DFT results

amorphous InGaZnO4, O atom (bonded to 4 Zn; 3.28 Å from the defect) at an O vacancy (charge +2; the missing O was bonded to 1 In, 1 Ga and 1 Zn; nearest metals Zn at 2.3 Å, In at 2.6 Å, Ga at 2.7 Å, Zn at 3.2 Å and In at 3.4 Å)
functional: LAK on r2SCAN geometries
remark: such values missed their lab check; a learned potential made the glass
C_Q (e²qQ/h) of ¹⁷O: 2.40 MHz